Computed values

Crystal & Symmetry & System & Theory & Remark & Conductance in the ballistic limit (Fermi energy shifted by -0.2 eV) [G₀] & Conductance in the ballistic limit (Fermi energy shifted by -0.1 eV) [G₀] & Conductance in the ballistic limit (Fermi energy shifted by +0.1 eV) [G₀] & Conductance in the ballistic limit (Fermi energy shifted by +0.2 eV) [G₀] \\
\hline
RuAl (ruthenium aluminide) & Pm-3m & free-standing wire, 0.57 nm across and running along [110],, longitudinal transport at 300 K, one 8-atom Al4Ru4 unit per period & PBEsol on rescaled r2SCAN geometries & not checked against measurements; functionals differ widely on its moments; its moments gain little, and may vanish with more k-points; very sensitive to the Fermi level; another spin state competes & 2.00 & 1.86 & 3.39 & 3.51 \\